compound, method, remark, result
lone Zr adatom at a step of Ag(100) whose edge runs along a close-packed row, GGA-PBEsol, "the same calculation in r2SCAN+rVV10 missed its lab check on barriers; the adatom is metastable, as it's lower once it enters or rearranges the surface; functionals disagree on its spin", "hopping barrier along the step's foot 0.449 eV; barrier for descending the step by a hop, from its upper edge 1.321 eV; barrier for descending the step by exchange, from its upper edge 0.196 eV"
single Zr adatom at an A step (with a square microfacet) of Pd(111), r²SCAN+rVV10, "this method missed its lab check on barriers; the adatom is metastable, as it's lower once it enters or rearranges the surface; the slab's magnetism may be an artefact", hopping barrier along the step's foot 0.555 eV; Ehrlich-Schwoebel barrier by a hop (descent saddle less terrace saddle) 1.328 eV; Ehrlich-Schwoebel barrier by exchange (descent saddle less terrace saddle) 0.194 eV
lone Ti adatom at a step of Au(100) whose edge runs along a close-packed row, r²SCAN+rVV10, "this method missed its lab check on barriers; the adatom is metastable, as it's lower once it enters or rearranges the surface; a lower route may have been missed", hopping barrier along the step's foot 0.515 eV